Computed values

α-Al2O3 in R-3c, complex of Al-site Zn and a H interstitial, charge -1, spin 1/2, about C3 symmetry, nucleus: Al with 6 O at 1.86 to 1.98 Å, 2.79 Å from the atom with the most spin, mean of 6 alike | HSE06 (remark: this charge is never the stable one; the isotropic part lacks core polarization) | principal ²⁷Al hyperfine value (smallest in size) -1.73 MHz | principal ²⁷Al hyperfine value (middle in size) -3.53 MHz | principal ²⁷Al hyperfine value (largest in size) -3.80 MHz
wurtzite AlN in P63mc, complex of Al-site Mg and Al-site Ti, charge +1, spin 1/2, about Cs symmetry, nucleus: Al with 4 N at 1.89 Å, 2.87 Å from the atom with the most spin | HSE06 (remark: rough, as it's sensitive to the k-mesh; the isotropic part lacks core polarization) | principal ²⁷Al hyperfine value (smallest in size) 8.16 MHz | principal ²⁷Al hyperfine value (middle in size) 8.18 MHz | principal ²⁷Al hyperfine value (largest in size) 9.50 MHz